According to HSE06, the (Lu(Hf)–S(O)) defect complex in monoclinic hafnium oxide in P21/c (charge 0, spin 1/2, on the O site with 3 Hf at a mean 2.08 Å, about C1 symmetry, nucleus: Hf with 6 O at 2.07 to 2.19 Å and 1 S at 2.46 Å, 2.46 Å from the atom with the most spin) (remark: this charge is never the stable one; the isotropic part lacks core polarization) has a ¹⁷⁷Hf HFC principal value Aii (lowest in magnitude) of -12.7 MHz, a ¹⁷⁷Hf principal hyperfine coupling constant (middle by magnitude) of -13.2 MHz and a ¹⁷⁷Hf principal hyperfine coupling constant (largest in magnitude) of -15.1 MHz.